ordered Mg0.25Zn0.75F2 (Immm) was studied in PBE+D3(BJ), where its electron band mass equals 0.46 m0.